At the ωB97M-V//ωB97X-D3(BJ) level, gaseous B(NH2) (name: amidoboron) shows a B 2s AO contribution to the ionized MO (vertical ionization) of 60 %, a B 2p AO contribution to the ionized MO (vertical ionization) of 27 %, a fraction of the vertically ionized orbital outside the occupied free-atom shells of 4 % and a root-mean-square radius of the orbital emptied on vertical ionisation of 1.3 Å.